1. Sc3Hf2Si4 (Pnma): DFT-r2SCAN cell volume per atom 18.5 Å3/atom
2. In₁₁Mo₁₂O₄₈Sb (C2/m, monoclinic): r²SCAN+U cell volume per atom 12.0 Å3/atom
3. MnNi₃Sc₂ (P6₃/mmc, hexagonal): DFT-r2SCAN ρ 6.26 g cm⁻³, decomposition energy (negative if stable) -12 meV/atom, cohesive energy per atom 4.64 eV/atom, DOS at the Fermi level 0.53 per eV per atom
4. gold(III) phosphate (C2/c, monoclinic): DFT-HSE06 calculated E_gap 3.56 eV
5. Cu3Au-type MnPt₃, neutral missing manganese atom: DFT-r2SCAN change in net magnetic moment per vacancy -5.17 μ_B
6. HfTh₃₁ (Pm3̄m, cubic): DFT-r2SCAN magnetization M 0.00 μB per atom
7. pyrochlore In₂O₇Pt₂: DFT-HSE06 calculated min. direct gap 3.83 eV, bandgap calculated with spin–orbit coupling (SOC) 3.59 eV, ρ 9.87 g cm⁻³, decomposition energy (negative if stable) -106 meV/atom
8. Ba₄N₄Zr (P1̄, triclinic): DFT-HSE06 formation energy -0.83 eV/atom